[r2SCAN] InScN2 in I4_1/amd, No. 141: lowest optical phonon at the zone centre (negative if imaginary) = 146.1 cm⁻¹, mean lattice thermal conductivity at 300 K = 14.25 W/(m K), lattice thermal conductivity across the c axis at 300 K = 14.54 W/(m K), lattice thermal conductivity along the c axis at 300 K = 13.67 W/(m K), mean lattice thermal conductivity at 300 K with a single isotope of each element = 14.26 W/(m K)
[HSE03] InAgMgTe3 in Cm, No. 8: bulk modulus = 38 GPa
[HSE06] Fe2YGeSi in I4mm, No. 107 (remark: doubtful): volume = 15.7 Å³/atom
[HSE06] AgInTe2O8 in C2/m, +1.5% biaxial strain in the (001) plane: volume = 17.8 Å³/atom
[BEEF-vdW] CdPb4Te2Se3 in Cm, No. 8 (remark: doubtful: the cell and its end members may not have kept one structure): energy of mixing from Pb4CdTe5 and Pb4CdSe5 in the I4/m structure = 11.24 meV/atom
[LDA] SnPb3SeTe3 in P4/mmm, No. 123: energy of formation = -0.38 eV/atom
[r2SCAN] trimanganese silicide (Mn3Si) in Pm-3n, No. 223 (remark: doubtful): Poisson's ratio (Hill average) = 0.391, longitudinal speed of sound in a polycrystal = 7.343 km/s, transverse speed of sound in a polycrystal = 3.109 km/s, elastic Debye temperature = 465.9 K
[HSE06] PbSn4Se5 in I4/m, No. 87, under 4 GPa: volume = 25.8 Å³/atom